Simulation summary

With r²SCAN ΔSCF on r²SCAN+rVV10 geometries, we obtain for a surface Ru atom (bonded to 6 Al and 4 Ru, and to In of the adsorbate; level with the adsorbate-free surface's top heavy atom; one of 2 alike) beside reacted InMe3 (split into CH3In (on Al and Ru) and 2 × CH3 (on Al and Ru)) on bare RuAl(110) (coverage 1.00 per nm²) (remark: its lab check passed, but had no case like this; its calibration, in a metal, may not carry over; other products may be lower) a core-level Ru 3d5/2 binding energy (from the Fermi level, calibrated to one measured line) of 278.64 eV.

With RPBE ΔSCF on r²SCAN+rVV10 geometries, we obtain for a surface Ru atom (bonded to 9 Ru, and to N of the adsorbate; 0.1 Å above the adsorbate-free surface's top heavy atom; one of 3 alike) beside intact adsorbed NH on clean Ru(0001) (θ = 0.99 nm⁻²) a core-level Ru 3d5/2 binding energy (from the Fermi level, calibrated to one measured line) of 279.90 eV and a core-level Ru 3d5/2 binding-energy shift (relative to the substrate's own line) of -0.10 eV.